First-principles data

[HSE06] Sc2S2IBr (space group Pmm2): calculated least direct gap = 2.75 eV, calculated band gap with spin-orbit coupling = 2.56 eV, calculated least direct gap with spin-orbit coupling = 2.62 eV
[HSE06] C6H10N4 (space group P2_1/c): calculated least direct gap = 3.88 eV, calculated band gap with spin-orbit coupling = 3.80 eV
[HSE06] TmBO3 (space group C2/c) (remark: 4f levels left out): calculated least direct gap = 7.58 eV
[HSE06] Cu3RhO6 (space group R3): calculated least direct gap = 1.23 eV
[HSE06] 3R-LaCuO2: calculated least direct gap = 3.93 eV, calculated band gap with spin-orbit coupling = 3.81 eV
[HSE06] LaCl2F (space group C2/c): calculated least direct gap = 6.52 eV, calculated band gap with spin-orbit coupling = 6.45 eV
[HSE06] Tl3TaSeS3 (space group R3m): calculated least direct gap = 2.85 eV, calculated band gap with spin-orbit coupling = 2.37 eV, calculated least direct gap with spin-orbit coupling = 2.55 eV
[HSE06] BiCrF6 (space group R-3): calculated least direct gap = 5.26 eV, calculated band gap with spin-orbit coupling = 4.54 eV
[r2SCAN+rVV10] Rb2TeSe2 (space group Imm2): calculated least direct gap = 0.74 eV, calculated band gap with spin-orbit coupling = 0.68 eV
[HSE06] Li3Ca2US6 (space group C2/m): calculated least direct gap = 2.97 eV
[HSE06] CaRuVO6 (space group P-31c): calculated least direct gap = 2.46 eV
[r2SCAN+rVV10] K2Ti(OH)6 (space group R-3): calculated least direct gap = 3.61 eV
[r²SCAN] CaAl2Si2O8 (space group P-1): calculated least direct gap = 5.62 eV
[HSE06] CaYbAsBr (space group R3m): calculated least direct gap = 1.55 eV, calculated band gap with spin-orbit coupling = 0.92 eV, calculated least direct gap with spin-orbit coupling = 1.01 eV
[HSE06] TmBi2O4I (space group P4/mmm) (remark: 4f levels left out): calculated least direct gap = 2.74 eV
[HSE06] Ag3TaO4 (space group C2/c): calculated least direct gap = 2.46 eV, calculated band gap with spin-orbit coupling = 1.93 eV, calculated least direct gap with spin-orbit coupling = 2.44 eV